Calculated properties

Compound  Case  Method  Remark  Result
reaction ZrI3* → ZrI2* + I* on Si-terminated ZrSi2(021) (axes c < a < b)  -  rev-vdW-DF2  this method puts whole depositions too far uphill  energy of reaction with all species adsorbed separately -0.17 eV
elementary step Nb(CH3)2Cl2* + * → Nb(CH3)Cl2* + CH3* on Si-terminated NbSi2(10-12)  -  r2SCAN+rVV10//rev-vdW-DF2  this method puts whole depositions too far uphill; the surface itself rearranges  energy of reaction with all species adsorbed separately -1.36 eV
formation of RhO* and hfac* from RhO(hfac)* on the Rh(111) substrate  hfac: hexafluoroacetylacetonate  r2SCAN+rVV10//rev-vdW-DF2  this method puts whole depositions too far uphill; the slab's lower magnetic state isn't used  energy of reaction with all species adsorbed separately 0.54 eV
reaction H2O* + O* → 2 OH* on Ru(0001) precovered with 11.8 O per nm²  1.02 nm² cell  optB88-vdW//rev-vdW-DF2  not checked against measurements; the layer rearranges into a higher form than its reference, and a lower one may exist  energy of reaction with all species adsorbed separately 0.43 eV
OH-terminated amorphous SiO2 (4.1 OH nm⁻²)  reaction MoCl5 → MoCl4* + Cl*, 1.45 nm² cell  HSE06-D3(BJ)//r2SCAN+rVV10  not checked against measurements; one patch of a glass that a learned potential made; the slab has a lower form  ΔE_rxn (separated reactants → adsorbed products) -1.24 eV
reaction Ir(C2H4)2(Cp)* → Ir(cyclo[CCHCHCHCH])(C2H4)2* + H* on Si-terminated IrSi(011) (axes b < a < c)  -  r2SCAN+rVV10//rev-vdW-DF2  this method puts whole depositions too far uphill; an adsorbed state has a lower form, perhaps behind a barrier  energy of reaction with all species adsorbed separately -1.77 eV
bare Si(100), with buckled dimers (p(2×2))  reaction GeH4 → GeH3* + H*, 1.18 nm² cell  optB88-vdW//r2SCAN+rVV10  not checked against measurements  ΔE_rxn (separated reactants → adsorbed products) -2.23 eV
bare TiN(100)  reaction WCl5 → WCl4* + Cl* at a full inhibitor layer of acetylacetone (enol) (bound by Hacac → C5H7O2* + ½ H2; 3.4 per nm²), less one molecule per cell,, 1.78 nm² cell  optB88-vdW//r2SCAN+rVV10  not checked against measurements; its electronic state is in doubt  ΔE_rxn (separated reactants → adsorbed products) -3.82 eV
clean (111) facet of Ir  reaction RuO4 → RuO3* + O*, 1.02 nm² cell  RPBE//r2SCAN+rVV10  not checked against measurements  ΔE_rxn (separated reactants → adsorbed products) -1.26 eV
AlH3Br* + TiBr3* → TiHBr3* + AlH2Br* on Al3Ti(110) (Al termination)  -  optB88-vdW//rev-vdW-DF2  this method puts whole depositions too far uphill; the program warned about an electronic state  energy of reaction with all species adsorbed separately -0.48 eV
cleavage of nitrogen from surface-bound HCN, with CH and N both staying adsorbed, on RuAl(100) terminated by aluminum  -  RPBE//rev-vdW-DF2  not checked against measurements  energy of reaction with all species adsorbed separately 0.23 eV
H-covered GaN(0001), with one In atom in the nearest like top site that isn't bonded to the site  reaction H* + H* → H2(g) (recombinative desorption) at two neighbouring top atoms (Ga-H and Ga-H), H on three top atoms in four, 1.05 nm² cell  rev-vdW-DF2//r2SCAN+rVV10  not checked against measurements  energy of reaction to the separated products 2.22 eV
surface reaction between Al(CH3)3Cl* and WCl5* giving Al(CH3)2Cl* and W(CH3)Cl5* on tungsten (110)  -  rev-vdW-DF2  this method puts whole depositions too far uphill; a bond is so stretched that an adsorbate may be little more than its pieces  energy of reaction with all species adsorbed separately 3.05 eV
CH2C(O)CHC(C)O* dissociation into CH2C(O)CHCO* and C* on Co(0001)  -  optB88-vdW//rev-vdW-DF2  not checked against measurements  energy of reaction with all species adsorbed separately 0.25 eV
native oxide of Co metal (wurtzite CoO(0001) model, 5.7 bridging OH groups per nm²)  reaction Hf(NEtMe)4 → Hf(NEtMe)3* + NEtMe* (with further changes of bonds; Hf(NEtMe)4 = tetrakis(ethylmethylamido)hafnium), 1.40 nm² cell  optB88-vdW//r2SCAN+rVV10  not checked against measurements; other bonds change too; this method nearly closes the oxide's gap  energy of the adsorbed products relative to the separated reactants, with surface annealing -2.82 eV
reaction cyclo[CH2CH2CH2CHCHCH]* → chd* + H* on Si-terminated tetragonal WSi2(112)  chd: 1,3-cyclohexadiene  rev-vdW-DF2  not checked against measurements  energy of reaction with all species adsorbed separately -0.48 eV
MoO2Cl2* + SiH3* → MoO2Cl* + SiH3Cl* on Mo3Si(110) (Si termination)  -  optB88-vdW//rev-vdW-DF2  this method puts whole depositions too far uphill  energy of reaction with all species adsorbed separately -0.24 eV
*Mo(NH3)(CO) → *Mo(NH3) + *CO on β-Mo2N(001) (Mo/N-terminated)  -  r2SCAN+rVV10//rev-vdW-DF2  this method puts whole depositions too far uphill  energy of reaction with all species adsorbed separately 0.31 eV
hydroxylated m-ZrO2(-111) with 4.5 × 10¹⁴ bridging OH/cm²  reaction O-H* + MoCl5 → O-MoCl4* + HCl at a full inhibitor layer of aniline (bound by aniline + OH* → C6H6N* + H2O; 2.3 per nm²), 1.33 nm² cell  r2SCAN+rVV10  not checked against measurements  ΔE_rxn (separated reactants → adsorbed products) -1.16 eV
surface dissociation step AlCl3I* + * → AlCl3* + I* on Al/Sc-terminated Al3Sc(111)  -  optB88-vdW//rev-vdW-DF2  this method puts whole depositions too far uphill  energy of reaction with all species adsorbed separately -0.61 eV
surface dissociation step AlH3* + * → AlH2* + H* on Al/Rh-terminated RhAl(110)  -  rev-vdW-DF2  this method puts whole depositions too far uphill  energy of reaction with all species adsorbed separately -0.12 eV
OH-terminated amorphous HfO2 (6.7 OH nm⁻²)  reaction O-H* + HfI4 → O-HfI3* + HI at a full inhibitor layer of acetylacetone (enol) (bound by Hacac + OH* → C5H7O2* + H2O; 3.3 per nm²), less one molecule per cell,, 1.19 nm² cell  HSE06-D3(BJ)//r2SCAN+rVV10  not checked against measurements; one patch of a glass that a learned potential made; the separated products may be too high  ΔE_r for non-interacting reactants going to non-interacting products -1.71 eV
amorphous MoO3 with 4.1 OH per nm² (a model of molybdenum's native oxide)  reaction OH* + AcOH → OAc* + H2O (AcOH = acetic acid), 1.46 nm² cell  ωB97M-V//r2SCAN+rVV10  not checked against measurements; one patch of a glass that a learned potential made  ΔE_rxn (separated reactants → adsorbed products) -0.53 eV; ΔE_r for non-interacting reactants going to non-interacting products -0.03 eV; energy of desorption of the volatile product 0.50 eV
the reaction Al(CH3CH(CH2)CH3)2* + TaF5* → Al(CH3CH(CH2)CH3)2F* + TaF4* on Al-terminated Al3Ta(110)  -  rev-vdW-DF2  this method puts whole depositions too far uphill  energy of reaction with all species adsorbed separately -0.81 eV